Computed values

With r2SCAN's bands fitted to HSE06's (with spin-orbit coupling), we obtain for YLuCBr₂ in P3m1, No. 156 (temperature: 300, bands: hse06, carriers: electrons, doping: 19) an Eg of the adopted band structure in HSE06 with spin-orbit interaction of 1.47 eV.

Calculations on ScNaS₂ in I4₁/amd, No. 141 (temperature: 300, bands: hse06, carriers: holes, doping: 19) with r2SCAN's bands fitted to HSE06's (with spin-orbit coupling) yield an Eg of the adopted band structure in HSE06 with spin-orbit interaction of 2.47 eV.

Calculations on Al₂InLa₃H₁₈ in P3̄, No. 147 (temperature: 300, bands: hse06, carriers: holes, doping: 19) with r2SCAN's bands fitted to HSE06's (with spin-orbit coupling) yield an Eg of the adopted band structure in HSE06 with spin-orbit interaction of 3.11 eV.

Calculations on Ge₂AsP₃ in Pnma, No. 62 (temperature: 300, bands: hse06, carriers: holes, doping: 19) with r2SCAN's bands fitted to HSE06's (with spin-orbit coupling) yield an Eg of the adopted band structure in HSE06 with spin-orbit interaction of 1.66 eV.